Calculated properties

We ran LDA on TlInS (space group Cmcm) and found that its density of states within about 0.2 eV of the Fermi energy is 0.163 states/eV per atom.

We ran PBEsol on Ta₃In (space group #123) (+0.8% uniaxial strain along [001]) and found that its density of states within about 0.2 eV of the Fermi energy is 0.547 states/eV per atom, its mean Fermi speed is 3.735 10⁵ m/s, its unscreened plasma energy averaged over polarisation directions is 3.813 eV, its intraband plasma frequency ω_p (E ∥ ab) is 4.214 eV, its c-axis Drude plasma frequency is 2.849 eV and its directionally averaged resistivity–mean free path product is 16.54 10⁻¹⁶ Ω m².

We ran r2SCAN+rVV10 on RuGe₂ (space group #12) (-0.5% uniaxial strain along [100]) and found that its density of states within about 0.2 eV of the Fermi energy is 0.187 states/eV per atom, its energy difference ΔE with respect to the unstrained lattice is 0.388 meV atom⁻¹ and its uniaxial stress (+ tensile, − compressive) is -1.559 GPa.

We ran r2SCAN+SOC on CaLiPb (space group #139) and found that its density of states within about 0.2 eV of the Fermi energy is 0.604 states/eV per atom.

We ran HSEsol on nickel(II) telluride (space group #160) and found that its density of states within about 0.2 eV of the Fermi energy is 0.335 states/eV per atom.

We ran PBEsol on Hf₄AgSnN₂ (space group #187) and found that its density of states within about 0.2 eV of the Fermi energy is 0.394 states/eV per atom, its G_VRH is 78.56 GPa, its E_VRH is 203.1 GPa, its elastic tensor component C11 is 265.5 GPa, its elastic tensor component C12 is 96.73 GPa and its elastic tensor component C13 is 121.0 GPa.

We ran PBEsol on MnFe₂Co₃ (space group #123) (-1.2% biaxial strain in the (110) plane) and found that its density of states within about 0.2 eV of the Fermi energy is 0.592 states/eV per atom, its spin polarization near E_F is 14.82 %, its highest spin moment of any atom is 2.940 Bohr magnetons, its energy difference ΔE with respect to the unstrained lattice is 4.745 meV atom⁻¹ and its ⟨σ_∥⟩ (tension positive) is -5.571 GPa.

We ran LDA on CGeSi₆ (space group #38) and found that its density of states within about 0.2 eV of the Fermi energy is 0.099 states/eV per atom.